First-principles data

With Stillinger-Weber (force field), we obtain for Hg5S2Se3 (space group I-4m2) a volume of 27 Å³ per atom.

Calculations on Al2PAs (space group #166) with DFT-HSE06 yield a lowest optical phonon at the zone centre (negative if imaginary) of 80.30 cm⁻¹.

With DFT-r2SCAN, we obtain for RbAs (space group Cmcm) (on the lattice of CsAs) (remark: doubtful) a mean Fermi velocity of 4.195 10⁵ m/s.

Calculations on NbNS (space group Immm) with DFT-HSE06 yield a density of states within about 0.2 eV of the Fermi level of 0.112 states/eV per atom.

With DFT-r2SCAN, we obtain for Ba3Lu4O9 (space group #146) (+1.2% biaxial strain in the (10-10) plane) (remark: without LO-TO splitting) a top optical phonon of 670 cm⁻¹.

Calculations on PtAgIn6 (space group #187) with DFT-r2SCAN (remark: doubtful: it relaxed to a cell whose proportions differ from the given one's by over 8%) yield a calculated band gap of 0.0 eV.

With r²SCAN+D3(BJ), we obtain for B3 MgSe (+3% biaxial strain in the (001) plane, other dimensions held) an energy relative to the unstrained cell of 14.96 meV/atom and a mean in-plane stress, positive in tension of 2.914 GPa.

Calculations on PdAlTe4 (space group #2) with DFT-HSE06 (remark: doubtful: this method may have relaxed the cell to another structure than the given one) yield a density of states within about 0.4 eV of the Fermi level of 0.337 states/eV per atom.

Calculations on LuSi2NbO8 (space group #82) (on the lattice of ScSi2NbO8) with DFT (LDA) yield a calculated band gap of 2.7 eV.

Calculations on AsTeS (space group #12) with DFT-PBEsol (remark: doubtful) yield a mean electronic relative permittivity of 19.63 and a long-wavelength refractive index (mean over directions) of 4.430.

With DFT (LDA), we obtain for CoPb2 (space group #140) a calculated band gap of 0.0 eV.

With SOGGA, we obtain for Na4HClBr2 (space group #10) a hole mass (harmonic mean over directions) of 2.000 m_e.

Calculations on CaCuSiGe2 (space group #107) with DFT-HSE06 yield a calculated band gap of 0.0 eV.

With DFT-r2SCAN, we obtain for Y2CuIn (space group #225) a density of 6.130 g/cm³, a mean distance to the nearest neighbour of 3.153 Å, a lattice constant a of 7.281 Å and a mean distance from the In site to its 8 nearest neighbours of 3.153 Å.

Calculations on BaZn2Sn3 (space group #191) with DFT-HSE06 (remark: doubtful: the k-mesh, or the interpolation on it, may be too coarse) yield a density of states within about 0.2 eV of the Fermi level of 0.383 states/eV per atom.

With r²SCAN-L, we obtain for SrCuSi (space group P63/mmc) (remark: doubtful: the average over energy may be far from the value at the Fermi level itself, and can even change the other way) a density of states within about 0.2 eV of the Fermi level of 0.717 states/eV per atom.

With MACE-MPA-0 (machine-learned potential), we obtain for SrCaMgN6C6O6 (space group #146) an energy of formation of -1.3 eV per atom.

With r²SCAN+rVV10+SOC, we obtain for Sr4Te3 (space group #166) a calculated band gap of 0.0 eV.

Calculations on Sr2TaNbO7 (space group #8) (-3% biaxial strain in the (001) plane) with DFT-r2SCAN yield an energy relative to the unstrained cell of 9.322 meV/atom and a mean in-plane stress, positive in tension of -2.895 GPa.

With DFT-PBEsol, we obtain for Hf2AgIn (space group #123) an elastic constant C13 of 100.5 GPa, an elastic constant C33 of 160.5 GPa, an elastic constant C44 of 77.81 GPa, a Drude plasma energy (mean over directions) of 4.578 eV, a Drude plasma energy (in the basal plane) of 4.971 eV and a Drude plasma energy (along c) of 3.669 eV.

Calculations on Cs2CaH4 (space group #139) with DFT-PBEsol yield a static permittivity of 9.

With DFT-PBEsol, we obtain for Li3SbSe2S2 (space group #42) a transverse speed of sound in a polycrystal of 1.796 km/s and an elastic Debye temperature of 211.1 K.

Calculations on Ag2ZnSnS4 (space group #121) (-1% biaxial strain in the (110) plane) with DFT-HSE06 yield a calculated smallest direct gap of 1.377 eV, an energy relative to the unstrained cell of 1.504 meV/atom and a mean in-plane stress, positive in tension of -1.035 GPa.

Calculations on BaAl2C2 (space group #164) with DFT-PBEsol yield a density of states within about 0.2 eV of the Fermi level of 0.285 states/eV per atom, a shear modulus (Hill average) of 83.43 GPa, a Young's modulus (Hill average) of 200.2 GPa, an elastic constant C11 of 219.5 GPa, an elastic constant C12 of 51.72 GPa and an elastic constant C13 of 49.99 GPa.